Task: estimate the DFT (PBEsol) result for Ca2C [Fm-3m].
Answer: volume 20.0 Å³ per atom

Q: What does r2SCAN meta-GGA give for KBiTi2O6 [R3]?
A: The volume is 12.4 Å³ per atom.

Task: estimate the DFT (PBEsol) result for orthorhombic O4TaTi [Cmc21].
Answer: volume 12.2 Å³ per atom

Q: What does r2SCAN meta-GGA give for monoclinic Ca2CdO3 [C2/m]?
A: The volume is 13.6 Å³ per atom.